Al4Ga3Sr2Ge [P-4m2, No. 115] / r2SCAN meta-GGA / electronic density of states at the Fermi level N(EF) 0.21 per eV per atom
rubidium telluride [P6_3/mmc, No. 194] / r2SCAN+rVV10 / formation energy per atom -1.2 eV atom⁻¹